DFT results

We ran DD-PBE0 on HSE06 geometries on the Hf–Zr complex (Hf_Al–Zr_Al) in wurtzite AlN (P6₃mc) (charge +1, spin 1/2, about C1 symmetry, nucleus: Al with 4 N at 1.88 to 1.90 Å, 5.43 Å from the atom with the most spin, mean of 2 alike) and found that its ²⁷Al CQ is 2.54 MHz and its spin-up minus spin-down electron count in the atom's Voronoi cell is 0.004 electrons. When the C–Si complex (C_O–Si_Al) in alpha-Al₂O₃ (R3̄c) (charge +2, spin 1/2, about C1 symmetry, nucleus: Al with 5 O at 1.84 to 1.98 Å and 1 C at 2.09 Å, 2.09 Å from the atom with the most spin) is calculated with HSE06, the ²⁷Al CQ is -3.52 MHz, the η_EFG is 0.68, the spin-up minus spin-down electron count in the atom's Voronoi cell is 0.028 electrons, the spin-up minus spin-down s occupation in the atom's PAW sphere is 0.004 electrons, the net p-electron spin within the atom's projector augmented-wave sphere is 0.010 electrons and the d-orbital spin population in the atom's PAW sphere is 0.007 electrons.